{"formula": "monoclinic MnGa2O4 (manganese gallate)", "sg": "C2/m", "case": "(010) surface plane, thickness t = 4.5 Å", "xc": "SevenNet-l3i5 (machine-learned potential)", "remark": "not the ground state", "E_surf [J/m^2]": 1.1}
{"formula": "monoclinic SnPt2STe2Se3", "sg": "Cm", "xc": "PET-MAD-S 1.6 (machine-learned potential)", "remark": "doubtful: it includes the strain energy of another functional's geometry", "SnPt2SSe5–SnPt2STe5 mixing energy (Cm endmembers as reference) [meV per atom]": -0.886}
{"formula": "orthorhombic Ti7VSi8", "sg": "Pmmm", "case": "hafnium dopant on a titanium site (Hf(Ti)) (site 5 of 5), 7.14% Hf-doped", "xc": "r2SCAN-L", "density of states N(E) averaged over approximately EF ± 0.4 eV [states/eV per atom]": 0.631}
{"formula": "tetragonal CaRhSi", "sg": "P4/nmm", "case": "nickel dopant on a silicon site (Ni(Si)), 1 in every 8 substituted", "xc": "DFT-PBEsol", "density of states N(E) averaged over approximately EF ± 0.4 eV [states/eV per atom]": 0.491}
{"formula": "tetragonal HfIrRh2", "sg": "P4/mmm", "case": "neutral hafnium vacancy (V(Hf)), 32-atom simulation cell", "xc": "r2SCAN+D3(BJ)-ATM", "density of states N(E) averaged over approximately EF ± 0.4 eV [states/eV per atom]": 0.870}
{"formula": "monoclinic ordered Zr0.5Ti0.5Ag4", "sg": "C2/m", "xc": "DFT-HSE06", "longitudinal sound velocity vl (polycrystalline) [km s⁻¹]": 3.908, "transverse elastic wave velocity in the polycrystal [km s⁻¹]": 1.865, "Debye temperature derived from elastic moduli [K]": 239.0}
{"formula": "(001)-oriented tetragonal HgP2 surface", "sg": "P4_32_12", "case": "thickness t = 14.7 Å", "xc": "DFT-PBEsol", "ionization potential [eV]": 4.8}
{"formula": "tetragonal Ru2CoAl2", "sg": "I4/mmm", "xc": "DFT-PBEsol", "magnetic moment [μB/atom]": 0.5}
{"formula": "monoclinic TiVSn2S8", "sg": "C2/m", "case": "neutral titanium interstitial (Ti(i)), 24-atom cell, chemical potentials of the pure elements", "xc": "DFT-PBEsol", "defect formation energy [eV]": -2.6}
{"formula": "HfZr2Ti5N4", "sg": "Pmm2", "case": "P substituting for N (next to 1 Hf and 5 Ti), 1 in 12", "xc": "DFT-r2SCAN", "lattice parameter a [angstrom]": 3.171, "b-axis lattice constant [angstrom]": 7.409, "unit cell dimension c [angstrom]": 7.223, "doped-site bond distance d_avg, averaged over the 6 nearest neighbours [angstrom]": 2.353, "atomic volume change ΔΩ/Ω0 [%]": 2.959}
{"formula": "rhombohedral SrPdNiZn", "sg": "R3m", "xc": "optPBE-vdW", "density of states N(E) averaged over approximately EF ± 0.4 eV [states/eV per atom]": 0.517}
{"formula": "tetragonal RuPt6Pd", "sg": "P4/mmm", "case": "cobalt dopant on a palladium site (Co(Pd)), 1 in every 4 substituted", "xc": "DFT-PBEsol", "remark": "doubtful", "net μ_spin per cell [Bohr magnetons]": 2.735}